DFT results

Formula	Space group	Theory	Result
BaAtI	P4/nmm	r2SCAN+rVV10	density 5.89 g/cc; E_compound − E_competing phases 38 meV/atom
akimotoite (MgSiO3)	R-3	DD-r2SCANH	DD-r2SCANH minimum direct gap minus fundamental gap 0.10 eV
intermetallic Ce3In	Pm-3m	PBE	mean atomic volume 28 A^3/atom
Sc3Be3Si2B	P-62m	PBE	ΔH_f -0.4 eV atom⁻¹
NbTe2Cl5	P-1	r2SCAN+rVV10	mean atomic volume 28 A^3/atom
yttrium iridium iodide YIrI	P-3m1	r2SCAN+rVV10	E_compound − E_competing phases 8 meV/atom; total density of states (TDOS) at E_F 0.35 per eV per atom
KSiBO4	Cm	HSE06	total magnetic moment per atom 0.0 μB/atom
DyCuF6	I4/m	r2SCAN	ΔE for F2 release 2.08 eV per molecule; first-step weight loss due to F2 release 5.6 %
calcium thorium hydride CaThH6	P4/mmm	r2SCANh	mean atomic volume 10 A^3/atom
PdCl2	Cccm	HSE06	calculated direct gap E_g^dir 1.02 eV
MgNiTc2O6	R-3	r2SCAN+U	density 5.89 g/cc; E_compound − E_competing phases 24 meV/atom
KMn2F6	C2	r2SCAN	mean atomic volume 15 A^3/atom
calcium manganese selenide Ca4MnSe5	R-3m	r2SCAN+rVV10	total magnetic moment per atom 0.0 μB/atom
SrAgP	P-6m2	HSE06	density 5.28 g/cc; E_compound − E_competing phases 49 meV/atom
Ba2SnAs2Se6	P-3	r2SCAN	mean atomic volume 32 A^3/atom
K4Ca4Mo2S9	P-1	r2SCAN	calculated direct gap E_g^dir 1.26 eV
thallium manganese chloride TlMnCl3	Pnma	r2SCAN+U+rVV10	ΔH_f -1.5 eV atom⁻¹
manganese iron germanide MnFeGe4	P4/nbm	r2SCAN	ΔH_f 0.1 eV atom⁻¹
PbMo3Se3	P63/m	r2SCAN	ΔH_f -0.4 eV atom⁻¹
TbPd4Au3	I4/mmm	r2SCAN	mean atomic volume 17 A^3/atom
chromium titanium oxide CrTiO3	R3c	PBE	mean atomic volume 10 A^3/atom
sodium indium telluride NaInTe2	I4/mcm	r2SCAN	electronic part of the relative permittivity at the r²SCAN level 7.87
cesium chromium fluoride CsCrF3	P4/mbm	PBE	density 4.39 g/cc; E_compound − E_competing phases 127 meV/atom; E_coh 4.14 eV atom⁻¹
lithium barium niobium oxide LiBaNbO4	P4/nmm	HSE06	calculated electronic band gap 3.0 eV